a regular Al-O bond near the interface of amorphous Al2O3 on β-Ga2O3(-201) (1.7 Å into the amorphous Al2O3 from interface 1, total charge 0, reaction: among the atoms of Al-O + H2, a step that breaks Al-O and forms Al-H) was studied in r2SCAN+rVV10 (remark: one path at one site in one model; an end point may not be fully relaxed; not checked against measurements), where its final-state energy, EFS, with the bare neutral site and H2 in the gas phase as the energy zero equals 2.08 eV.
Within RPBE, a-Al2O3/a-InGaZn4O7 interface with a nearby oxygen vacancy (6.7 Å into the amorphous InGaZn4O7 from interface 2, total charge 0, reaction: the O vacancy + H2 → 2 H on its cations) (remark: one path at one site in one model; the products have a lower arrangement; not checked against measurements) is found to have a final-state energy, EFS, with the bare neutral site and H2 in the gas phase as the energy zero of 1.26 eV.
Within r2SCAN+rVV10, a-HfO2/a-SiO2 interface with a nearby oxygen vacancy (5.4 Å into the amorphous SiO2 from interface 1, total charge 0, reaction: Si-Si + H2 → Si-H + H-Si) (remark: one path at one site in one model; the products have a lower arrangement; not checked against measurements) is found to have a final-state energy, EFS, with the bare neutral site and H2 in the gas phase as the energy zero of 1.44 eV.
an O vacancy near the interface of amorphous Al2O3 on amorphous In3GaZn2O8 (0.6 Å into the amorphous In3GaZn2O8 from interface 2, total charge 0, reaction: the O vacancy + H2 → 2 H on its cations) was studied in HISS (remark: one path at one site in one model; an end point may not be fully relaxed; the path dips below its end; the products have a lower arrangement; not checked against measurements), where its final-state energy, EFS, with the bare neutral site and H2 in the gas phase as the energy zero equals -0.01 eV.
Within HSE06, model 2 of the a-SiO2/a-InGaZnO4 interface with a nearby oxygen vacancy (1.3 Å into the amorphous InGaZnO4 from interface 2, total charge 0, reaction: the O vacancy + H2 → 2 H on its cations) (remark: one path at one site in one model; an end point may not be fully relaxed; not checked against measurements) is found to have a final-state energy, EFS, with the bare neutral site and H2 in the gas phase as the energy zero of 0.36 eV.
an O vacancy near the interface of amorphous Al2O3 on bixbyite In2O3(001) (5.1 Å into the amorphous Al2O3 from interface 2, total charge 0, reaction: the O vacancy + H2 → 2 H on its cations) was studied in HSE06 (remark: one path at one site in one model; not checked against measurements), where its final-state energy, EFS, with the bare neutral site and H2 in the gas phase as the energy zero equals -0.92 eV.
intact Ga–O bond near the amorphous HfO2/amorphous InGa3Zn2O8 interface (1.6 Å into the amorphous InGa3Zn2O8 from interface 2, total charge 0, reaction: among the atoms of Ga-O + H2, a step that breaks Ga-O, In-O, In-O, Hf-O, Hf-H and H-H and forms In-H, O-Hf and O-H) was studied in r2SCAN (remark: one path at one site in one model; the products have a lower arrangement; not checked against measurements), where its final-state energy, EFS, with the bare neutral site and H2 in the gas phase as the energy zero equals 1.88 eV.
Within HSE06, an O vacancy near the o-Hf0.5Zr0.5O2(100)/a-SiO2 interface (1.8 Å into the amorphous SiO2 from interface 1, total charge 0, reaction: Si-Si + H2 → Si-H + H-Si) (remark: one path at one site in one model; may include a change elsewhere in the stack; the products have a lower arrangement; not checked against measurements) is found to have a final-state energy, EFS, with the bare neutral site and H2 in the gas phase as the energy zero of 0.50 eV.
Within HISS, a regular Hf-O bond near the interface of amorphous HfO2 on amorphous In2O3 (2.0 Å into the amorphous HfO2 from interface 1, total charge 0, reaction: Hf-O + H2 → Hf-H + H-O) (remark: one path at one site in one model; an end point may not be fully relaxed; the path dips below its end; the products have a lower arrangement; not checked against measurements) is found to have a final-state energy, EFS, with the bare neutral site and H2 in the gas phase as the energy zero of 1.16 eV.
intact Zn–O bond near the amorphous HfO2/amorphous InGaZnO4 interface (0.4 Å into the amorphous HfO2 from interface 1, total charge 0, reaction: Zn-O + H2 → Zn-H + H-O) was studied in r2SCAN+rVV10 (remark: one path at one site in one model; the products have a lower arrangement; not checked against measurements), where its final-state energy, EFS, with the bare neutral site and H2 in the gas phase as the energy zero equals 1.72 eV.
an O vacancy near the interface of amorphous Al2O3 on amorphous InGaZnO4 (2.0 Å into the amorphous Al2O3 from interface 2, total charge 0, reaction: the O vacancy + H2 → 2 H on its cations) was studied in HSE06 (remark: one path at one site in one model; may include a change elsewhere in the stack; not checked against measurements), where its final-state energy, EFS, with the bare neutral site and H2 in the gas phase as the energy zero equals -0.21 eV.
a-La2O3/a-SiO2 interface with a nearby oxygen vacancy (1.8 Å into the amorphous La2O3 from interface 1, total charge 0, reaction: the O vacancy + H2 → 2 H on its cations) was studied in HISS (remark: one path at one site in one model; the products have a lower arrangement; not checked against measurements), where its final-state energy, EFS, with the bare neutral site and H2 in the gas phase as the energy zero equals -2.33 eV.
an O vacancy near the interface of SiO2 on Si(001) (0.0 Å into the Si from interface 1, total charge 0, reaction: Si-Si + H2 → Si-H + H-Si) was studied in r2SCAN (remark: one path at one site in one model; the products have a lower arrangement; not checked against measurements), where its final-state energy, EFS, with the bare neutral site and H2 in the gas phase as the energy zero equals 0.68 eV.
a-Al2O3/a-InGa3Zn2O8 interface with a nearby oxygen vacancy (1.2 Å into the amorphous Al2O3 from interface 1, total charge 0, reaction: the O vacancy + H2 → 2 H on its cations) was studied in r2SCAN (remark: one path at one site in one model; the products have a lower arrangement; not checked against measurements), where its final-state energy, EFS, with the bare neutral site and H2 in the gas phase as the energy zero equals 0.38 eV.
V_O near the Al2O3/Al0.25Ga0.75N(0001) interface (0.8 Å into the amorphous Al2O3 from interface 1, the Ga face, (0001), of Al0.25Ga0.75N against Al2O3, total charge 0, reaction: the O vacancy + H2 → 2 H on its cations) was studied in r2SCAN+rVV10 (remark: one path at one site in one model; an end point may not be fully relaxed; the path dips below its end; the products have a lower arrangement; not checked against measurements), where its final-state energy, EFS, with the bare neutral site and H2 in the gas phase as the energy zero equals 0.52 eV.
Within HSE06, an O vacancy near the interface of amorphous HfO2 on amorphous InGaZn4O7 (1.8 Å into the amorphous InGaZn4O7 from interface 1, total charge 0, reaction: the O vacancy + H2 → 2 H on its cations) (remark: one path at one site in one model; an end point may not be fully relaxed; not checked against measurements) is found to have a final-state energy, EFS, with the bare neutral site and H2 in the gas phase as the energy zero of 0.24 eV.
a regular Al-O bond near the interface of Al2O3 on cation-terminated In0.5Ga0.5As(001) (1.3 Å into the amorphous Al2O3 from interface 1, the upper cation-terminated (001) face of In0.5Ga0.5As against Al2O3, total charge 0, reaction: among the atoms of Al-O + H2, a step that breaks Ga-O, O-Al, O-Al and H-H and forms Ga-H, In-O and O-H) was studied in RPBE (remark: one path at one site in one model; not checked against measurements), where its final-state energy, EFS, with the bare neutral site and H2 in the gas phase as the energy zero equals 1.64 eV.
Within HSE06, an O vacancy near the interface of amorphous HfO2 on amorphous Al2O3 (0.9 Å into the amorphous Al2O3 from interface 1, total charge 0, reaction: the O vacancy + H2 → 2 H on its cations) (remark: one path at one site in one model; the products have a lower arrangement; not checked against measurements) is found to have a final-state energy, EFS, with the bare neutral site and H2 in the gas phase as the energy zero of -0.29 eV.
a-HfO2/a-In3GaZn2O8 interface with a nearby oxygen vacancy (2.0 Å into the amorphous In3GaZn2O8 from interface 2, total charge 0, reaction: the O vacancy + H2 → 2 H on its cations) was studied in r2SCAN (remark: one path at one site in one model; not checked against measurements), where its final-state energy, EFS, with the bare neutral site and H2 in the gas phase as the energy zero equals 0.60 eV.
a-ZrO2/a-Al2O3 interface with a nearby oxygen vacancy (0.1 Å into the amorphous Al2O3 from interface 1, total charge 0, reaction: the O vacancy + H2 → 2 H on its cations) was studied in RPBE (remark: one path at one site in one model; not checked against measurements), where its final-state energy, EFS, with the bare neutral site and H2 in the gas phase as the energy zero equals -0.89 eV.
V_O near the interface of HfO2/SiO2 on Si0.75Ge0.25(001) pseudomorphically strained to Si (2.6 Å into the amorphous SiO2 from interface 1, the upper (001) face of Si0.75Ge0.25 against SiO2, total charge 0, reaction: among the atoms of Si-Si + H2, a step that breaks H-H and forms Hf-O, Si-H and Si-H) was studied in r2SCAN (remark: one path at one site in one model; not checked against measurements), where its final-state energy, EFS, with the bare neutral site and H2 in the gas phase as the energy zero equals -2.14 eV.